CsMgBi (space group Pnma) was studied in r²SCAN+rVV10, where its minimum anti-site pair energy equals 1.76 eV.